Simulation summary

We ran r2SCAN on HSE06 geometries on a complex of gold at a substitutional site and carbon in an interstitial position in Si (charge -2, spin 1/2, about Cs symmetry, nucleus: Si with 4 Si at 2.30 to 2.36 Å, 3.35 Å from the atom with the most spin, mean of 2 alike) (remark: another electronic state than HSE06's; the isotropic part lacks core polarization) and found that its isotropic hyperfine constant a(²⁹Si) is -44.7 MHz and its anisotropic HF interaction constant b for ²⁹Si (defined by A∥ = a + 2b) is -5.73 MHz.

We ran r2SCAN on HSE06 geometries on chromium on the silicon site in 4H-SiC (space group P6_3mc, hexagonal) (4H polytype, charge -1, spin 3/2, on the quasi-cubic site of Si, about Cs symmetry, nucleus: Si with 4 C at 1.86 to 1.90 Å, 3.05 Å from the atom with the most spin, mean of 2 alike) (remark: the isotropic part lacks core polarization) and found that its isotropic hyperfine constant a(²⁹Si) is -11.1 MHz and its anisotropic HF interaction constant b for ²⁹Si (defined by A∥ = a + 2b) is -0.86 MHz.

We ran DFT-HSE06 on tantalum in an interstitial position in beta-Si3N4 (charge +2, spin 3/2, about S6 symmetry, nucleus: Si with 4 N at 1.72 to 1.74 Å, 4.55 Å from the atom with the most spin, mean of 6 alike) (remark: the isotropic part lacks core polarization) and found that its isotropic hyperfine constant a(²⁹Si) is -0.40 MHz and its anisotropic HF interaction constant b for ²⁹Si (defined by A∥ = a + 2b) is 0.12 MHz.

When a complex of an oxygen antisite on the nitrogen site and a silicon vacancy defect in sinoite (Si2N2O) (charge 0, spin 1/2, about C1 symmetry, nucleus: Si with 2 O at 1.66 to 1.78 Å and 3 N at 1.81 to 1.94 Å, part of the defect, 1.93 Å from the atom with the most spin) is calculated with PBEsol on HSE06 geometries (remark: the isotropic part lacks core polarization), the isotropic hyperfine constant a(²⁹Si) is 8.23 MHz and the anisotropic HF interaction constant b for ²⁹Si (defined by A∥ = a + 2b) is -0.99 MHz.

When boron on the silicon site in quartz (SiO2) (space group P3_221, trigonal) (charge 0, spin 1/2, about C1 symmetry, nucleus: Si with 4 O at 1.61 to 1.62 Å, 3.54 Å from the atom with the most spin) is calculated with DFT-HSE06 (remark: the isotropic part lacks core polarization), the isotropic hyperfine constant a(²⁹Si) is 1.69 MHz and the anisotropic HF interaction constant b for ²⁹Si (defined by A∥ = a + 2b) is -0.42 MHz.